rhombohedral LaYbYHfSe6 (R3); HSE06; calculated E_gap: 1.67 eV
ZrTiSi (I4/mmm), (112) surface; r²SCAN; E_vac − E_F: 4.16 eV
tetragonal copper beryllium tin telluride (Cu2BeSnTe4) (I-4); HSE06+D3; ΔH_f: -0.24 eV/atom
rhombohedral ordered MgHf0.5Zr0.5O3 (R3); HSE06; high-frequency dielectric constant: 3.60; lowest optical phonon frequency at Γ: 153 cm⁻¹; highest Γ-point phonon frequency including LO–TO splitting: 737 cm⁻¹
orthorhombic gold arsenide (AuAs2) (Pbcn), (100) surface, slab: large; BEEF-vdW, on RPBE's structures; E_ads of COOH (BEEF-vdW): 0.07 eV; E_ads of HCOO (BEEF-vdW): -0.01 eV; BEEF-vdW adsorption energy difference (COOH minus HCOO): 0.08 eV
Zn3Si8N10 (P21/m); r²SCAN; ΔH_f: -0.84 eV/atom
Ga2Al5Te10 (R3), (11-20) surface; r2SCAN+rVV10; surface formation energy: 0.30 J m-2
orthorhombic potassium scandium titanium carbide (KSc2Ti6C8) (Cmmm); r²SCAN; average volume per atom: 14.1 Å³ per atom
monoclinic K4Ba10CuNb15O50 (P2/m); r²SCAN; modulus of rigidity (G): 54 GPa; tensile modulus: 137 GPa
trigonal Ca7Cd2Se3S6 (01-16) surface (P-3m1); r2SCAN+rVV10; surface formation energy: 0.58 J m-2
CuAu2TaTe4 (I222); r2SCAN+rVV10; ΔH_f: -0.11 eV/atom
monoclinic Ba2WO3F4 (010) surface (Cc); r2SCAN+rVV10; surface formation energy: 0.64 J m-2
trigonal strontium silver sulfide (Sr3Ag5S6) (P31m); r²SCAN; average volume per atom: 23.5 Å³ per atom
orthorhombic niobium silicide (NbSi) (Pnma); r²SCAN; ΔH_f: -0.59 eV/atom
cubic copper gallium oxide (CuGa5O8) (F-43m); r²SCAN; ΔH_f: -1.84 eV/atom
tetragonal thallium actinium tungsten oxide (TlAcW2O8) (I-4); HSE06; calculated E_gap: 4.08 eV
RhInSb (F-43m); r²SCAN; calculated density: 8.81 g/cm^3; atomisation energy per atom: 3.89 eV/atom; DOS(E_F): 0.413 per eV per atom
CsPt2Sn (P63/mmc); r2SCAN, harmonic; r2SCAN wavenumber of the lowest Γ-point optical phonon (negative when imaginary): 14 cm⁻¹; highest optical phonon frequency at the Gamma point calculated with r2SCAN without LO/TO splitting: 191 cm⁻¹; ω_min at cell-doubling q-points (r2SCAN, negative if imaginary): 9 cm⁻¹; largest imaginary phonon frequency (r2SCAN, given as negative, 0 if none): 0 cm⁻¹; highest r2SCAN phonon frequency: 209 cm⁻¹; r²SCAN mean phonon frequency: 89 cm⁻¹
orthorhombic ZnGeN2 (Pna21); HSE06; calculated E_gap: 3.28 eV [experiment: band gap = 3.3 eV (approximate value)]
LuBi3O6 (I-42m), (101) surface; r²SCAN; surface formation energy: 0.56 J m-2
tetragonal LaYPd6 intermetallic (P4/mmm); r²SCAN; bulk modulus B: 128 GPa
tetragonal gold(III) phosphate (P4/n); r2SCAN+D4; calculated density: 5.98 g/cm^3; E_hull (compound itself excluded from the hull): 31 meV atom⁻¹
tetragonal cadmium beryllium telluride (Cd3BeTe4) (I-42m), (102) surface; r2SCAN+rVV10; IP: 5.54 eV
monoclinic Y2C2Te (C2/m); r2SCAN+rVV10; magnetization M: 0.00 μB per atom
AlB2-type MgB2 (P6/mmm), (0001) surface; PBEsol; E_vac − E_F: 3.56 eV
CaNi35Zn44 (P-1); r²SCAN; ΔH_f: -0.20 eV/atom
trigonal cobalt beryllium silicide (Co3Be2Si) (P-3m1); r²SCAN; ΔH_f: -0.43 eV/atom
monoclinic Fe8Ga intermetallic (C2/m), (311) surface; r²SCAN; E_vac − E_F: 4.75 eV
tetragonal MgInSbTe (P42/m); r2SCAN+rVV10; magnetization M: 0.00 μB per atom
Se16O31 (C2); r2SCAN+rVV10; ΔH_f: -0.73 eV/atom
monoclinic BeSiO3 (Cc); r²SCAN; bulk modulus B: 97 GPa
hexagonal CaGd3LuSi3O13 (P63); r²SCAN; average volume per atom: 12.4 Å³ per atom